- Ca2CuRh3O8 (space group Cm, #8): r2SCAN F_vib including zero-point energy at 50 K 66 meV per atom, F_vib including zero-point energy at 100 K 65 meV per atom, F_vib including zero-point energy at 200 K 57 meV per atom, F_vib including zero-point energy at 298 K 41 meV per atom, F_vib including zero-point energy at 600 K -42 meV per atom, F_vib including zero-point energy at 1000 K -208 meV per atom
- CrHfNbO6 (space group P42nm, #102): r2SCAN+U F_vib including zero-point energy at 50 K 70 meV per atom, F_vib including zero-point energy at 100 K 69 meV per atom, F_vib including zero-point energy at 200 K 61 meV per atom, F_vib including zero-point energy at 298 K 46 meV per atom, F_vib including zero-point energy at 600 K -34 meV per atom, F_vib including zero-point energy at 1000 K -196 meV per atom
- AgRu(PO4)2 (space group C2/m, #12): r2SCAN F_vib including zero-point energy at 50 K 86 meV per atom, F_vib including zero-point energy at 100 K 84 meV per atom, F_vib including zero-point energy at 200 K 75 meV per atom, F_vib including zero-point energy at 298 K 60 meV per atom, F_vib including zero-point energy at 600 K -18 meV per atom, F_vib including zero-point energy at 1000 K -175 meV per atom
- GaAsO4 (space group I41md): r2SCAN F_vib including zero-point energy at 50 K 80 meV per atom, F_vib including zero-point energy at 100 K 80 meV per atom, F_vib including zero-point energy at 200 K 74 meV per atom, F_vib including zero-point energy at 298 K 62 meV per atom, F_vib including zero-point energy at 600 K -8 meV per atom, F_vib including zero-point energy at 1000 K -155 meV per atom
- Ga2SeS2 (space group I41md, #109): r2SCAN+rVV10 F_vib including zero-point energy at 50 K 38 meV per atom, F_vib including zero-point energy at 100 K 34 meV per atom, F_vib including zero-point energy at 200 K 16 meV per atom, F_vib including zero-point energy at 298 K -12 meV per atom, F_vib including zero-point energy at 600 K -138 meV per atom, F_vib including zero-point energy at 1000 K -364 meV per atom
- double perovskite Sr2GdSbO6: r2SCAN F_vib including zero-point energy at 50 K 56 meV per atom, F_vib including zero-point energy at 100 K 54 meV per atom, F_vib including zero-point energy at 200 K 42 meV per atom, F_vib including zero-point energy at 298 K 22 meV per atom, F_vib including zero-point energy at 600 K -78 meV per atom, F_vib including zero-point energy at 1000 K -268 meV per atom
- ZnGeN2 (space group P21/c, #14): r2SCAN F_vib including zero-point energy at 50 K 76 meV per atom, F_vib including zero-point energy at 100 K 74 meV per atom, F_vib including zero-point energy at 200 K 66 meV per atom, F_vib including zero-point energy at 298 K 52 meV per atom, F_vib including zero-point energy at 600 K -27 meV per atom, F_vib including zero-point energy at 1000 K -186 meV per atom
- SrScRuO6 (space group P312, #149): r2SCAN F_vib including zero-point energy at 50 K 62 meV per atom, F_vib including zero-point energy at 100 K 59 meV per atom, F_vib including zero-point energy at 200 K 48 meV per atom, F_vib including zero-point energy at 298 K 29 meV per atom, F_vib including zero-point energy at 600 K -66 meV per atom, F_vib including zero-point energy at 1000 K -248 meV per atom
- KLiThSe3 (space group Cmcm, #63): r2SCAN+rVV10 F_vib including zero-point energy at 50 K 28 meV per atom, F_vib including zero-point energy at 100 K 23 meV per atom, F_vib including zero-point energy at 200 K -1 meV per atom, F_vib including zero-point energy at 298 K -35 meV per atom, F_vib including zero-point energy at 600 K -183 meV per atom, F_vib including zero-point energy at 1000 K -438 meV per atom
- K2Nb3O5Cl7 (space group C2/c, #15): r2SCAN F_vib including zero-point energy at 50 K 44 meV per atom, F_vib including zero-point energy at 100 K 39 meV per atom, F_vib including zero-point energy at 200 K 20 meV per atom, F_vib including zero-point energy at 298 K -8 meV per atom, F_vib including zero-point energy at 600 K -136 meV per atom, F_vib including zero-point energy at 1000 K -362 meV per atom
- NiMnFeS3 (space group P21/m, #11): r2SCAN+rVV10 F_vib including zero-point energy at 50 K 39 meV per atom, F_vib including zero-point energy at 100 K 36 meV per atom, F_vib including zero-point energy at 200 K 21 meV per atom, F_vib including zero-point energy at 298 K -5 meV per atom, F_vib including zero-point energy at 600 K -124 meV per atom, F_vib including zero-point energy at 1000 K -341 meV per atom
- Na5Dy4Si4O16F (space group I-4): r2SCAN F_vib including zero-point energy at 50 K 72 meV per atom, F_vib including zero-point energy at 100 K 70 meV per atom, F_vib including zero-point energy at 200 K 61 meV per atom, F_vib including zero-point energy at 298 K 43 meV per atom, F_vib including zero-point energy at 600 K -44 meV per atom, F_vib including zero-point energy at 1000 K -214 meV per atom